## α-Al2O3 [R-3c], Sn on Al's site, charge 0, spin 1/2, about C3 symmetry, nucleus: Al with 6 O at 1.82 to 1.99 Å, 3.19 Å from the atom with the most spin, mean of 3 alike
DFT-HSE06 results
remark: this charge is never the stable one; the isotropic part lacks core polarization
isotropic ²⁷Al HFCC: -2.80 MHz
axial hyperfine coupling constant b of ²⁷Al with A∥ = a + 2b: 0.44 MHz

## wurtzite AlN, O$_\text{i}$ defect, charge -1, spin 1/2, about Cs symmetry, nucleus: Al with 4 N at 1.91 to 1.96 Å and 1 O at 1.95 Å, 1.91 Å from the atom with the most spin, mean of 2 alike
DD-PBE0 on HSE06 geometries results
remark: this charge is never the stable one; the isotropic part lacks core polarization
isotropic ²⁷Al HFCC: -11.5 MHz
axial hyperfine coupling constant b of ²⁷Al with A∥ = a + 2b: 2.37 MHz